First-principles data

| Crystal | Space group | Functional | Result | experimental value |
|---|---|---|---|---|
| rhombohedral Sb₂Te₃ | - | optB86b-vdW | mass per unit volume 6.38 g/cm3; formation energy with respect to competing phases -31 meV/atom; total DOS at the Fermi energy 0.00 per eV per atom | density = 6.52 g/cm³ (rhombohedral, 298 K) |
| Lu₂Se (lutetium selenide) | P6₃/mmc | optB86b-vdW | mass per unit volume 9.39 g/cm3; formation energy with respect to competing phases 55 meV/atom; total DOS at the Fermi energy 0.79 per eV per atom | - |
| Ni2Pt7 | P-31m | r2SCAN | mass per unit volume 18.78 g/cm3; formation energy with respect to competing phases -7 meV/atom; crystal binding energy relative to isolated atoms 5.52 eV atom⁻¹; total DOS at the Fermi energy 0.65 per eV per atom | - |
| Sm₄RhIn intermetallic | F-43m | r2SCAN | mass per unit volume 8.13 g/cm3; formation energy with respect to competing phases -10 meV/atom; total DOS at the Fermi energy 0.72 per eV per atom | - |
| Cu₂GeSe₄Sr | Ama2 | r2SCAN | mass per unit volume 5.24 g/cm3; formation energy with respect to competing phases 12 meV/atom; crystal binding energy relative to isolated atoms 3.76 eV atom⁻¹ | density = 5.279 g/cm³ (orthorhombic, single crystal, from X-ray cell) |
| Ca₂La₂MgO₁₂Ti₃ | P-1 | r2SCAN+rVV10 | mass per unit volume 5.12 g/cm3; formation energy with respect to competing phases 17 meV/atom; crystal binding energy relative to isolated atoms 6.74 eV atom⁻¹ | - |
| Y₂ZrO₅ (yttrium zirconium oxide) | Pnma | r2SCAN+rVV10 | mass per unit volume 6.20 g/cm3; formation energy with respect to competing phases 8 meV/atom; crystal binding energy relative to isolated atoms 7.51 eV atom⁻¹ | - |
| MgBe₂Te₃ (magnesium beryllium telluride) | Cc | r2SCAN+rVV10 | mass per unit volume 4.56 g/cm3; formation energy with respect to competing phases 44 meV/atom; crystal binding energy relative to isolated atoms 3.44 eV atom⁻¹ | - |
| 1T-Se₂Zr | P-3m1 | r2SCAN+D4 | mass per unit volume 5.29 g/cm3; formation energy with respect to competing phases -134 meV/atom | density = 5.47 g/cm³ |
| PbBi₂O₆ (lead bismuth oxide) | P4₂/mnm | HSE06 | mass per unit volume 9.02 g/cm3; formation energy with respect to competing phases 112 meV/atom | - |
| LiTi₃O₆ (lithium titanium oxide) | C2/m | r2SCAN | mass per unit volume 3.95 g/cm3; formation energy with respect to competing phases 13 meV/atom; crystal binding energy relative to isolated atoms 6.42 eV atom⁻¹; total DOS at the Fermi energy 0.11 per eV per atom | - |
| BaLaBi intermetallic | I4/mmm | r2SCAN | mass per unit volume 6.66 g/cm3; formation energy with respect to competing phases 21 meV/atom; crystal binding energy relative to isolated atoms 3.71 eV atom⁻¹; total DOS at the Fermi energy 0.86 per eV per atom | - |
| TaMoSe2S2 | P-6m2 | optB86b-vdW | mass per unit volume 6.93 g/cm3; formation energy with respect to competing phases 1 meV/atom; total DOS at the Fermi energy 0.47 per eV per atom | - |
| pyrite-type MgTe₂ | - | r2SCAN+rVV10 | mass per unit volume 5.31 g/cm3; formation energy with respect to competing phases -30 meV/atom; crystal binding energy relative to isolated atoms 2.99 eV atom⁻¹ | - |
| N₄SiSnZn₂ | Pc | r2SCAN | mass per unit volume 5.88 g/cm3; formation energy with respect to competing phases 12 meV/atom; crystal binding energy relative to isolated atoms 4.27 eV atom⁻¹ | - |
| layered Li₂MnO₃ | - | r2SCAN+rVV10 | mass per unit volume 4.00 g/cm3; formation energy with respect to competing phases -86 meV/atom; crystal binding energy relative to isolated atoms 4.84 eV atom⁻¹ | density = 3.9 g/cm³ (monoclinic) |